Simulation summary

Formula; Space group; Case; Method; Remark; Result
wurtzite GaN; P63mc; Ca on Ga's site next to interstitial H, net spin 1 μB at charge +1 and 0 μB at charge 0; HISS; such values missed their lab check; "vertical PL energy, conduction band electron captured by the defect at q = +1 2.89 eV; vertical photoionization energy for hole emission from charge state +1 1.17 eV"
monoclinic HfO2; P21/c; Na on Hf's site, net spin 1 μB at charge 0 and 0 μB at charge -1, in a metastable form at charge 0; HISS; "the host also self-traps holes; such values missed their lab check"; "vertical PL energy, valence band hole captured by the defect at q = -1 0.10 eV; vertical photoionization energy for hole emission from charge state 0 3.25 eV"
4H-SiC; P63mc; interstitial H next to interstitial H, net spin 1 μB at charge -1 and 0 μB at charge -2; DD-r2SCAN; "one charge is never the lowest (negative U); the pair isn't bound at some charges; such values missed their lab check"; "vertical PL energy, conduction band electron captured by the defect at q = -1 1.03 eV; vertical photoionisation energy for electron release from charge state -2 2.43 eV; vertical PL energy, valence band hole captured by the defect at q = -2 1.08 eV; vertical photoionization energy for hole emission from charge state -1 2.47 eV"
diamond cubic Si; Fd-3m; Se on Si's site next to Se on Si's site, net spin 0 μB at charge +2 and 1 μB at charge +1; DFT-r2SCAN; such energies were too low in their lab check; "vertical PL energy, conduction band electron captured by the defect at q = +2 0.34 eV; vertical photoionisation energy for electron release from charge state +1 0.39 eV; vertical PL energy, valence band hole captured by the defect at q = +1 0.39 eV; vertical photoionization energy for hole emission from charge state +2 0.43 eV"
alpha-quartz SiO₂; P3₂21; Cᵢ defect, net spin 0 μB at charge 0 and 1 μB at charge -1; HISS; such values missed their lab check; "vertical PL energy, conduction band electron captured by the defect at q = 0 0.83 eV; vertical photoionisation energy for electron release from charge state -1 4.93 eV; vertical PL energy, valence band hole captured by the defect at q = -1 4.05 eV; vertical photoionization energy for hole emission from charge state 0 8.14 eV"
monoclinic ZrO₂; -; Si_Zr defect, net spin 1 μB at charge -1 and 0 μB at charge -2; DD-r2SCAN; "a lower electronic state was found; the host also self-traps holes; such values missed their lab check"; vertical PL energy, valence band hole captured by the defect at q = -2 4.24 eV
beta-Si₃N₄; -; Os_Si defect, net spin 2 μB at charge -4 and 1 μB at charge -5, in a metastable form at charge -4; DFT-r2SCAN; "one charge is never the lowest (negative U); an unsure charge correction; such energies were too low in their lab check"; "vertical PL energy, conduction band electron captured by the defect at q = -4 0.76 eV; vertical photoionisation energy for electron release from charge state -5 2.12 eV; vertical PL energy, valence band hole captured by the defect at q = -5 2.87 eV; vertical photoionization energy for hole emission from charge state -4 4.23 eV"
β-Ga2O3; C2/m; As on O's site, on the O site with 4 Ga neighbours at a mean 2.01 Å, net spin 0 μB at charge +5 and 1 μB at charge +4; DFT-HSE06; "it has rearranged away from the named sites; the same atoms are lower as another defect; one charge is never the lowest (negative U); an unsure charge correction; the host also self-traps holes; such energies were too low in their lab check"; vertical PL energy, valence band hole captured by the defect at q = +4 0.47 eV
zincblende SiGe; -; Bᵢ defect, an ordered alloy, net spin 1 μB at charge 0 and 0 μB at charge -1, in a metastable form at charge 0; HISS; "one charge is never the lowest (negative U); such values missed their lab check"; "vertical PL energy, conduction band electron captured by the defect at q = 0 0.27 eV; vertical photoionisation energy for electron release from charge state -1 0.93 eV; vertical PL energy, valence band hole captured by the defect at q = -1 0.42 eV; vertical photoionization energy for hole emission from charge state 0 1.08 eV"
bixbyite In₂O₃; Ia3̄; Mo_In defect, on the In site with 6 O neighbours at a mean 2.19 Å, net spin 0 μB at charge +3 and 1 μB at charge +2; DFT-HSE06; "the host also self-traps holes; such energies were too low in their lab check"; "vertical PL energy, valence band hole captured by the defect at q = +2 0.73 eV; vertical photoionization energy for hole emission from charge state +3 2.52 eV"
alpha-Al2O3; R-3c; Rh on Al's site, net spin 0 μB at charge 0 and 1 μB at charge -1; HISS; such values missed their lab check; "vertical PL energy, conduction band electron captured by the defect at q = 0 1.92 eV; vertical photoionisation energy for electron release from charge state -1 5.29 eV; vertical PL energy, valence band hole captured by the defect at q = -1 4.16 eV; vertical photoionization energy for hole emission from charge state 0 7.53 eV"
indium gallium zinc oxide (InGaZnO₄); P2/m; V_Zn defect, with its cations ordered, net spin 0 μB at charge 0 and 1 μB at charge -1, in a metastable form at charge 0; DFT-r2SCAN; "one charge is never the lowest (negative U); may be a broken-symmetry spin state; such energies were too low in their lab check"; "vertical PL energy, conduction band electron captured by the defect at q = 0 1.39 eV; vertical photoionization energy for hole emission from charge state 0 0.40 eV"